Calculated properties

An atomically thin sheet of ZrS₂ (zirconium(IV) sulfide) (biaxial strain ε_∥ = -1%) was studied in PBE, where its energy relative to the unstrained cell equals 2.712 meV/atom and its mean in-plane stress, positive in tension equals -0.942 N/m.

orthorhombic SrCuO₂ (-0.5% (001) biaxial strain) was studied in PET-OMAD-S (machine-learned potential), where its energy relative to the unstrained cell equals 0.395 meV/atom and its mean in-plane stress, positive in tension equals -0.929 GPa.

wurtzite gallium antimonide [No. 186] (-1% (10-10) biaxial strain) was studied in r²SCAN, where its energy relative to the unstrained cell equals 2.237 meV/atom and its mean in-plane stress, positive in tension equals -1.220 GPa.

PbSnO2 [P4mm] (+1.5% uniaxial strain along [110], other dimensions held) was studied in rev-vdW-DF2, where its energy relative to the unstrained cell equals 1.634 meV/atom and its uniaxial stress, positive in tension equals 2.116 GPa.

tetragonal perovskite BTO (+0.75% (100) biaxial strain) was studied in PBEsol, where its energy relative to the unstrained cell equals 0.888 meV/atom and its mean in-plane stress, positive in tension equals 1.762 GPa.

ordered W₀.₅Mo₀.₅N [No. 187] (under +3.6% shear between [1-100] and [0001]) was studied in PET-OMAD-S (machine-learned potential), where its energy relative to the unstrained cell equals 12.01 meV/atom and its shear stress equals 10.70 GPa.

W3MoO12 [Cm] (-2.4% uniaxial strain along [100]) was studied in PBEsol, where its energy relative to the unstrained cell equals 4.614 meV/atom and its uniaxial stress, positive in tension equals -4.323 GPa.

InGaO3 [R-3] (+1% uniaxial strain along [1-100], other dimensions held) was studied in PBEsol, where its energy relative to the unstrained cell equals 0.944 meV/atom and its uniaxial stress, positive in tension equals 3.150 GPa.

InGa3As4 [P-43m] (-1.2% biaxial strain in the (001) plane) was studied in PET-OMAD-S+D3(BJ) (machine-learned potential), where its energy relative to the unstrained cell equals 1.888 meV/atom and its mean in-plane stress, positive in tension equals -1.104 GPa.

C4 Nb2 Ta1 V1 [No. 160] (uniaxial strain ε = +0.5% along [0001]) was studied in MACE-MPA-0 (machine-learned potential), where its energy relative to the unstrained cell equals 0.319 meV/atom and its uniaxial stress, positive in tension equals 1.892 GPa.

In6AlAs4Sb3 [Imm2] (+0.5% biaxial strain in the (001) plane) was studied in LDA, where its energy relative to the unstrained cell equals 0.316 meV/atom and its mean in-plane stress, positive in tension equals 0.357 GPa.

Within MACE-MPA-0 (machine-learned potential), Fe1 Mn1 Ni5 Pd1 [No. 38] (uniaxial strain ε = -2.4% along [010]) is found to have an energy relative to the unstrained cell of 3.364 meV/atom and a uniaxial stress, positive in tension of -3.609 GPa.

ordered Mg₀.₈₇₅Zn₀.₁₂₅O [No. 10] (under +3.6% shear between [100] and [010]) was studied in PBEsol, where its energy relative to the unstrained cell equals 4.646 meV/atom and its shear stress equals 4.407 GPa.

Within PBEsol, K1 Li1 Se1 [No. 129] (uniaxial strain ε = +0.8% along [100]) is found to have an energy relative to the unstrained cell of 0.180 meV/atom and a uniaxial stress, positive in tension of 0.354 GPa.

ordered InAs₀.₅P₀.₅ [No. 115] (-1.2% (001) biaxial strain) was studied in PET-OMAD-S (machine-learned potential), where its energy relative to the unstrained cell equals 1.981 meV/atom and its mean in-plane stress, positive in tension equals -0.979 GPa.

Within Stillinger-Weber (force field), ordered HgS₀.₅Se₀.₅ [No. 156] (+1.2% (0001) biaxial strain) is found to have an energy relative to the unstrained cell of 2.321 meV/atom and a mean in-plane stress, positive in tension of 1.157 GPa.

Within PET-OMAD-S+D3(BJ) (machine-learned potential), Ga2ScAlO6 [P1] (+0.5% biaxial strain in the (100) plane) is found to have an energy relative to the unstrained cell of 0.371 meV/atom and a mean in-plane stress, positive in tension of 1.101 GPa.

Within CHGNet 0.3.0 (machine-learned potential), a sheet of ZrTe2 (-0.5% uniaxial strain along a shortest lattice vector) is found to have an energy relative to the unstrained cell of 0.038 meV/atom and a uniaxial stress, positive in tension of -0.057 N/m.

Within MACE-MPA-0 (machine-learned potential), Co5 Ni1 Pd2 [No. 156] ((0001) plane strained biaxially by +3%, remaining dimensions unchanged) is found to have an energy relative to the unstrained cell of 28.50 meV/atom and a mean in-plane stress, positive in tension of 11.41 GPa.

B1 Cs1 Se3 [No. 14] (uniaxial strain ε = -1% along [010]) was studied in MACE-MPA-0+D3(BJ) (machine-learned potential), where its energy relative to the unstrained cell equals 0.174 meV/atom and its uniaxial stress, positive in tension equals -0.194 GPa.

N1 Ta1 Ti1 [No. 65] (under +3.6% shear between [100] and [001]) was studied in MACE-MPA-0 (machine-learned potential), where its energy relative to the unstrained cell equals 6.388 meV/atom and its shear stress equals 4.367 GPa.

Within PBE+D3(BJ), AgO4I [I-42m] (+2% biaxial strain in the (001) plane) is found to have an energy relative to the unstrained cell of 2.105 meV/atom and a mean in-plane stress, positive in tension of 1.154 GPa.

Within PBEsol, C5 Si3 Ti2 [No. 160] (+1.2% (0001) biaxial strain) is found to have an energy relative to the unstrained cell of 4.151 meV/atom and a mean in-plane stress, positive in tension of 4.874 GPa.

Within MACE-MPA-0 (machine-learned potential), C3 Cr1 Ta2 [No. 71] (+2% (001) biaxial strain) is found to have an energy relative to the unstrained cell of 13.09 meV/atom and a mean in-plane stress, positive in tension of 9.889 GPa.